DFT results

- (010)-oriented CrCo$_{5}$ surface (Cm, #8), 6.2 Å film: vdW-DF2 (remark: doubtful: the cells may be in different spin or electronic states, so their differences needn't come from the stated change) spin polarization near E$_{F}$ -31.10 %, largest local magnetic moment (spin contribution) 1.631 Bohr magnetons
- (10$\bar{1}$0)-oriented Mg$_{3}$Y$_{3}$Cu$_{2}$Ga surface (P$\bar{6}$2m, #189), 19.3 Å film: r²SCAN specific surface energy 1.28 J/m^2